Relaxed structures from a DFT study of Cu on In's site at the perfect screw dislocation in InP (F-43m)

They can include metastable forms and reference structures, such as a clean host or a free molecule. Learned potentials proposed many of the starting structures, and made any amorphous part.

The defect in the dipole's cell (CuIn287P288, charge -1, net moment 1 μB), relaxed in r2SCAN:
576
Lattice="22.1075 -20.4519 2.0873 21.4886 20.4519 -2.0897 0 0 16.707" pbc="T T T"
In 31.321 10.641 -1.026
P 14.398 9.72 -0.79
P 28.896 9.848 -0.8
In 14.392 7.166 -0.698
P 26.492 6.438 -0.611
P 21.65 9.805 -0.569
In 16.804 10.593 -0.633
In 24.06 10.676 -0.615
P 16.801 13.149 -0.599
In 26.462 14.106 -0.641
P 19.253 6.375 -0.539
In 21.662 7.247 -0.522
P 24.051 13.235 -0.542
In 19.204 14.024 -0.509
In 19.285 3.822 -0.378
P 19.182 16.577 -0.346
In 21.578 17.462 -0.326
P 29.207 -0.309 0.045
In 17.106 0.404 -0.04
In 42.357 0.416 0.029
P 21.491 20.007 -0.026
In 6.02 0.498 0.107
P 26.794 -3.772 0.419
In 14.701 -3.075 0.414
P 5.916 3.037 0.417
In 37.38 3.737 0.441
In 29.208 -2.828 0.517
P 34.979 2.829 0.601
P 12.349 -4.047 0.738
In 8.325 3.85 0.681
In 12.285 -6.566 0.819
P 8.328 6.416 0.786
P 31.625 -7.211 0.865
In 32.544 7.212 0.906
P 10.748 9.779 1.023
P 32.548 9.779 1.024
In 10.746 7.215 1.135
P 9.838 -7.249 1.181
In 34.015 -6.336 1.231
In 30.135 3.866 1.194
P 30.122 6.433 1.222
P 33.962 -3.746 1.318
In 13.169 10.6 1.251
In 27.695 10.697 1.32
P 13.232 2.889 1.383
P 15.617 6.336 1.425
P 27.696 13.262 1.412
P 11.152 -0.614 1.521
In 18.027 7.202 1.533
In 25.285 7.278 1.486
P 18.019 9.76 1.47
P 25.279 9.839 1.462
In 20.427 10.632 1.521
In 15.571 14.013 1.468
P 4.943 -3.785 1.641
In 36.4 -3.009 1.636
In 7.341 -2.878 1.563
P 27.728 3.034 1.613
In 15.63 3.778 1.588
P 22.876 6.405 1.574
P 20.416 13.189 1.577
In 22.822 14.063 1.566
P 20.497 2.965 1.742
In 22.9 3.848 1.729
P 22.789 16.617 1.743
In 27.741 0.476 1.937
P 36.19 -0.465 1.958
In 13.461 0.381 2.007
P 18.207 -0.468 2.117
P 25.364 -0.412 2.066
In 20.602 0.42 2.067
In 38.639 0.382 2.084
In 2.379 0.456 2.082
P 7.237 -0.356 2.172
P 20.8 -17.487 2.404
In 23.2 -16.6 2.413
P 23.111 -3.833 2.395
In 18.286 -3.017 2.388
In 25.519 -2.949 2.445
P 15.886 -3.896 2.528
P 38.63 2.923 2.496
In 4.714 3.877 2.522
P 23.178 -14.045 2.565
In 18.318 -13.266 2.604
In 25.585 -13.174 2.645
In 20.732 -9.826 2.615
P 20.729 -7.267 2.56
In 23.137 -6.387 2.569
P 15.909 -14.145 2.706
P 18.324 -10.704 2.667
P 25.588 -10.614 2.674
P 28.005 -7.177 2.727
In 15.892 -6.452 2.666
P 30.46 -3.756 2.72
In 11.037 -3.022 2.697
In 27.996 -9.734 2.816
P 9.553 3.124 2.841
In 33.777 3.735 2.796
In 13.481 -9.866 2.883
P 13.488 -7.308 2.921
In 30.427 -6.32 2.918
P 33.77 6.314 2.94
In 9.485 0.588 3.089
In 31.329 10.658 3.149
P 35.275 -7.297 3.295
In 8.627 -6.335 3.315
P 31.332 3.066 3.298
P 11.983 6.346 3.275
In 28.919 7.259 3.348
In 31.19 0.531 3.364
In 11.989 3.775 3.396
P 14.38 9.763 3.385
P 28.91 9.828 3.378
P 8.663 -3.759 3.515
In 32.817 -2.968 3.519
In 14.393 7.2 3.479
In 16.795 10.61 3.541
In 26.458 14.096 3.529
P 19.243 6.356 3.638
P 26.499 6.437 3.568
P 21.645 9.794 3.608
In 24.054 10.667 3.562
P 16.784 13.169 3.57
P 24.048 13.225 3.633
P 37.665 -3.884 3.692
P 16.855 2.917 3.725
In 26.522 3.879 3.697
In 21.652 7.235 3.654
In 19.193 14.036 3.667
In 3.701 -2.951 3.776
In 40.064 -3.013 3.834
P 24.12 3.003 3.831
In 19.265 3.798 3.803
P 19.162 16.592 3.83
In 21.563 17.473 3.855
P 39.978 -0.463 4.1
P 28.929 -0.397 4.097
In 16.9 0.38 4.142
In 24.203 0.456 4.142
P 3.534 -0.416 4.16
P 21.819 -0.442 4.166
In 35.207 0.366 4.233
In 42.372 0.419 4.157
In 5.906 0.455 4.248
P 21.457 20.02 4.156
P 14.459 -0.49 4.253
P 24.422 -17.451 4.481
In 19.551 -16.656 4.512
P 19.501 -3.875 4.485
In 21.902 -2.989 4.463
In 19.519 -6.43 4.646
P 26.732 -3.796 4.594
In 14.635 -3.036 4.589
P 5.941 3.018 4.595
In 37.407 3.769 4.64
P 19.544 -14.096 4.677
P 26.799 -14.02 4.739
In 21.951 -13.216 4.659
P 21.95 -10.657 4.706
In 24.36 -9.783 4.748
P 17.114 -7.307 4.738
P 24.354 -7.225 4.679
In 29.139 -2.91 4.684
In 14.695 -13.299 4.83
In 17.112 -9.865 4.769
In 26.765 -6.35 4.782
P 32.921 -0.631 4.819
P 35.009 2.885 4.834
In 29.208 -13.168 4.928
P 14.708 -10.739 4.925
P 29.207 -10.614 4.922
P 12.193 -3.781 4.887
In 8.324 3.963 4.903
P 31.637 -7.251 5.048
In 12.229 -6.376 4.987
P 8.314 6.495 4.977
In 32.546 7.193 5.077
In 31.629 -9.805 5.159
P 10.751 9.788 5.205
P 32.544 9.764 5.192
In 10.753 7.228 5.311
P 9.831 -7.223 5.362
In 34.083 -6.551 5.405
P 30.131 6.384 5.411
P 34.135 -4.036 5.475
In 30.132 3.808 5.498
In 13.172 10.594 5.47
In 27.685 10.689 5.483
P 13.214 2.825 5.595
P 15.608 6.314 5.594
P 18.015 9.756 5.637
P 25.273 9.83 5.637
P 27.677 13.248 5.588
In 7.364 -2.924 5.714
P 22.872 6.403 5.749
In 18.018 7.194 5.706
In 25.281 7.27 5.662
In 20.424 10.632 5.694
P 20.418 13.192 5.745
In 15.579 13.994 5.667
In 22.826 14.069 5.737
P 4.951 -3.801 5.811
In 36.484 -3.067 5.814
P 27.714 3.023 5.804
In 15.616 3.748 5.774
P 20.5 2.964 5.914
In 22.903 3.847 5.903
P 22.801 16.626 5.909
In 9.461 0.55 6.043
P 18.201 -0.481 6.213
P 36.551 -0.528 6.185
In 20.587 0.416 6.205
In 27.789 0.486 6.178
P 7.12 -0.417 6.3
P 25.392 -0.404 6.266
In 38.883 0.397 6.265
In 2.363 0.456 6.291
In 13.36 0.343 6.441
In 18.27 -3.026 6.546
P 20.795 -17.488 6.57
In 23.195 -16.607 6.58
P 23.111 -3.831 6.585
In 25.515 -2.942 6.644
P 23.178 -14.051 6.737
P 20.729 -7.263 6.745
P 15.873 -3.912 6.659
P 38.677 2.926 6.671
In 4.709 3.876 6.672
In 18.325 -13.254 6.784
In 25.585 -13.177 6.823
P 25.58 -10.621 6.849
In 20.734 -9.82 6.796
In 15.887 -6.468 6.824
In 23.138 -6.386 6.753
P 15.918 -14.122 6.899
P 18.326 -10.694 6.852
P 27.987 -7.208 6.898
P 30.416 -3.805 6.871
In 13.475 -9.875 7.018
In 27.994 -9.764 6.989
P 13.474 -7.314 7.016
P 9.541 2.985 6.971
In 33.731 3.759 7.027
In 30.405 -6.36 7.08
In 11.042 -3.131 7.13
P 32.989 -0.64 7.106
P 33.764 6.334 7.13
In 31.321 10.634 7.323
P 11.969 6.337 7.448
In 8.605 -6.357 7.504
In 32.853 -3.157 7.475
In 11.94 3.772 7.548
In 28.901 7.276 7.504
P 28.897 9.834 7.542
P 35.276 -7.305 7.559
P 11.152 -0.615 7.614
P 31.337 2.953 7.576
P 14.398 9.717 7.564
P 8.613 -3.797 7.728
P 26.494 6.424 7.743
In 14.392 7.163 7.654
In 16.804 10.59 7.72
In 24.058 10.676 7.736
In 26.459 14.107 7.706
P 19.252 6.374 7.814
In 21.66 7.246 7.832
P 21.647 9.804 7.783
P 16.802 13.146 7.753
P 24.048 13.236 7.81
In 19.204 14.025 7.845
P 37.67 -3.906 7.917
In 3.715 -2.936 7.943
P 16.888 2.931 7.906
In 26.518 3.866 7.906
In 40.064 -3.021 8.033
P 24.11 3 8.012
In 19.286 3.82 7.977
P 19.184 16.578 8.009
In 21.58 17.464 8.028
In 35.17 0.329 8.197
P 3.615 -0.397 8.337
P 21.768 -0.437 8.342
P 28.928 -0.415 8.315
In 17.111 0.403 8.317
In 24.162 0.452 8.314
P 21.49 20.01 8.332
P 14.776 -0.534 8.406
P 39.997 -0.477 8.364
In 42.375 0.42 8.375
In 6.017 0.498 8.46
In 21.879 -2.984 8.639
In 31.278 0.537 8.609
P 24.414 -17.447 8.657
In 19.582 -16.635 8.691
P 19.475 -3.867 8.659
In 21.963 -13.21 8.833
In 19.505 -6.423 8.823
P 26.75 -3.802 8.773
In 14.702 -3.077 8.768
P 5.914 3.037 8.77
In 37.408 3.748 8.801
P 19.558 -14.082 8.852
P 26.802 -14.019 8.917
P 21.957 -10.653 8.882
In 17.1 -9.855 8.949
In 24.366 -9.781 8.927
P 17.096 -7.294 8.918
P 24.36 -7.226 8.858
In 29.165 -2.922 8.879
In 14.688 -13.269 9.015
In 26.771 -6.354 8.958
P 35.014 2.829 8.985
In 8.324 3.848 9.035
In 29.205 -13.147 9.138
P 14.684 -10.701 9.104
P 29.212 -10.594 9.113
P 12.349 -4.05 9.091
P 8.327 6.414 9.141
P 31.632 -7.223 9.225
In 12.284 -6.569 9.171
In 31.639 -9.787 9.342
In 32.553 7.222 9.267
P 10.748 9.774 9.38
P 32.55 9.788 9.377
P 9.837 -7.255 9.533
In 10.745 7.21 9.49
In 34.037 -6.393 9.602
In 30.135 3.95 9.646
P 30.115 6.488 9.584
In 13.173 10.581 9.614
P 34.01 -3.812 9.704
P 13.232 2.888 9.737
In 27.692 10.7 9.659
P 15.616 6.335 9.779
In 25.286 7.276 9.838
P 18.018 9.76 9.824
P 25.279 9.837 9.811
P 27.695 13.265 9.757
In 15.58 13.996 9.831
In 7.34 -2.878 9.915
P 11.152 -0.615 9.876
In 15.63 3.777 9.941
P 22.876 6.404 9.926
In 18.027 7.202 9.886
In 20.426 10.633 9.874
P 20.415 13.19 9.931
In 22.821 14.065 9.919
P 4.941 -3.784 9.993
In 36.441 -3.043 9.997
P 27.748 3.014 9.983
P 20.5 2.965 10.098
In 22.903 3.846 10.089
P 22.788 16.618 10.099
P 36.3 -0.498 10.351
P 25.346 -0.414 10.439
In 13.462 0.38 10.361
In 20.608 0.421 10.437
In 38.718 0.385 10.446
In 2.378 0.457 10.437
In 27.726 0.453 10.376
P 18.211 -0.466 10.477
P 7.235 -0.356 10.525
In 18.287 -3.016 10.746
P 20.806 -17.484 10.753
In 23.204 -16.597 10.764
P 23.103 -3.835 10.75
In 25.508 -2.95 10.812
P 23.18 -14.043 10.918
P 20.727 -7.266 10.914
In 23.134 -6.387 10.925
P 15.887 -3.894 10.883
P 38.655 2.926 10.852
In 4.715 3.879 10.876
In 18.325 -13.261 10.958
In 25.587 -13.173 10.999
P 18.325 -10.699 11.021
P 25.588 -10.613 11.027
In 20.733 -9.824 10.969
In 15.894 -6.45 11.021
P 15.918 -14.137 11.063
P 28.004 -7.177 11.081
P 30.464 -3.752 11.071
In 11.038 -3.022 11.05
In 13.484 -9.86 11.237
In 27.997 -9.734 11.172
P 9.552 3.122 11.195
In 33.786 3.769 11.178
P 13.489 -7.303 11.275
In 30.427 -6.321 11.269
P 33.784 6.344 11.301
In 9.483 0.586 11.443
In 31.295 0.601 11.521
In 31.33 10.67 11.502
P 11.983 6.344 11.63
P 35.286 -7.319 11.673
In 8.627 -6.334 11.665
P 31.349 3.145 11.72
In 11.988 3.773 11.75
In 28.899 7.305 11.708
P 14.382 9.757 11.749
P 28.904 9.863 11.728
In 14.394 7.195 11.836
P 8.663 -3.758 11.866
In 32.85 -3.02 11.872
P 26.498 6.434 11.92
In 16.797 10.605 11.899
In 24.056 10.668 11.912
P 16.788 13.162 11.935
In 26.46 14.096 11.88
P 19.244 6.357 11.991
In 21.652 7.236 12.007
P 21.646 9.795 11.96
P 24.05 13.226 11.984
In 19.195 14.033 12.025
P 37.681 -3.904 12.062
In 3.7 -2.95 12.13
P 16.854 2.918 12.078
In 26.533 3.872 12.063
In 40.074 -3.018 12.196
P 24.126 3.003 12.189
In 19.264 3.8 12.156
P 19.163 16.589 12.194
In 21.563 17.472 12.213
P 39.992 -0.47 12.485
P 3.531 -0.415 12.516
P 21.841 -0.434 12.534
P 29.052 -0.336 12.46
In 16.9 0.382 12.497
In 42.381 0.419 12.525
In 24.234 0.46 12.538
P 21.458 20.018 12.524
P 14.46 -0.488 12.607
In 35.284 0.382 12.574
In 5.904 0.456 12.602
P 24.422 -17.449 12.835
P 19.507 -3.869 12.841
In 21.909 -2.982 12.825
In 19.571 -16.648 12.866
P 26.749 -3.775 12.944
In 14.636 -3.033 12.944
P 5.941 3.019 12.95
P 19.553 -14.089 13.03
In 21.959 -13.209 13.013
P 24.362 -7.215 13.032
In 19.525 -6.423 13.002
In 29.154 -2.863 13.032
P 32.987 -0.625 13.01
In 37.425 3.777 12.993
P 26.8 -14.019 13.094
P 21.956 -10.65 13.059
In 17.12 -9.856 13.125
In 24.366 -9.773 13.102
P 17.12 -7.299 13.093
In 26.772 -6.331 13.135
In 14.709 -13.282 13.187
P 12.195 -3.776 13.241
P 35.035 2.89 13.188
In 29.208 -13.167 13.282
P 14.716 -10.725 13.28
P 29.207 -10.613 13.277
In 12.231 -6.371 13.341
In 8.324 3.964 13.257
P 8.314 6.497 13.331
P 31.631 -7.247 13.402
In 32.548 7.223 13.435
In 31.627 -9.802 13.512
P 32.549 9.79 13.546
P 10.75 9.792 13.558
P 9.832 -7.213 13.715
In 10.753 7.231 13.665
In 34.076 -6.553 13.768
P 30.12 6.466 13.765
In 13.169 10.601 13.828
In 27.683 10.699 13.844
P 34.132 -4.04 13.853
P 13.214 2.826 13.948
In 30.129 3.913 13.879
P 27.677 13.256 13.944
P 15.609 6.313 13.951
In 25.281 7.274 14.013
P 18.018 9.754 13.995
P 25.273 9.834 13.989
In 20.428 10.631 14.048
In 15.573 13.998 14.025
In 7.365 -2.924 14.066
In 15.616 3.748 14.128
P 22.872 6.407 14.101
In 18.02 7.194 14.061
P 20.422 13.19 14.101
In 22.83 14.067 14.091
P 4.952 -3.801 14.163
In 36.481 -3.074 14.167
P 27.733 3.033 14.161
P 20.498 2.966 14.266
In 22.901 3.851 14.254
P 22.804 16.624 14.264
In 9.46 0.552 14.396
P 18.203 -0.478 14.567
P 36.527 -0.542 14.567
P 25.498 -0.375 14.634
In 20.589 0.418 14.561
In 38.859 0.393 14.638
In 27.947 0.498 14.615
P 7.12 -0.416 14.653
In 2.363 0.455 14.651
In 13.358 0.344 14.794
P 20.801 -17.487 14.928
In 23.199 -16.605 14.937
P 23.136 -3.815 14.939
In 18.274 -3.022 14.901
P 15.876 -3.907 15.013
In 25.544 -2.917 15.005
P 38.677 2.925 15.029
In 4.71 3.877 15.027
P 23.18 -14.048 15.093
In 18.334 -13.246 15.138
P 20.741 -7.253 15.099
In 23.151 -6.372 15.108
In 25.586 -13.173 15.177
P 18.334 -10.686 15.206
P 25.582 -10.617 15.203
In 20.742 -9.811 15.15
P 27.987 -7.201 15.25
In 15.892 -6.461 15.179
P 30.401 -3.79 15.209
P 32.762 -0.526 15.248
P 15.929 -14.113 15.253
In 27.994 -9.756 15.343
P 9.541 2.986 15.324
In 13.481 -9.861 15.373
P 13.479 -7.303 15.37
In 30.399 -6.338 15.43
In 33.686 3.772 15.353
In 11.043 -3.13 15.483
P 33.766 6.347 15.475
In 32.814 -3.032 15.775
P 31.327 2.908 15.843
P 11.969 6.339 15.801
P 35.27 -7.298 15.921
In 8.606 -6.354 15.859
In 11.94 3.774 15.901
In 28.901 7.294 15.881
P 11.151 -0.613 15.966
Cu 31.041 0.697 15.993
P 8.613 -3.794 16.081
In 26.509 3.878 16.235
P 37.656 -3.903 16.281
In 3.718 -2.938 16.297
P 16.887 2.932 16.259
In 40.05 -3.023 16.391
P 24.105 3.002 16.36
In 34.989 0.326 16.47
In 24.186 0.451 16.647
P 39.974 -0.48 16.734
P 3.62 -0.399 16.692
P 21.784 -0.432 16.687
P 14.773 -0.533 16.758
P 24.414 -17.447 17.014
In 19.581 -16.636 17.048
P 19.484 -3.863 17.011
In 21.889 -2.979 16.989
P 19.56 -14.082 17.207
In 21.965 -13.206 17.188
P 21.962 -10.649 17.236
P 24.374 -7.213 17.212
In 19.51 -6.419 17.176
P 26.803 -14.017 17.271
In 17.104 -9.851 17.303
In 24.371 -9.77 17.281
P 17.101 -7.289 17.272
In 26.786 -6.326 17.311
In 14.689 -13.263 17.366
In 29.206 -13.142 17.492
P 14.689 -10.695 17.456
P 29.213 -10.589 17.465
In 31.639 -9.775 17.693
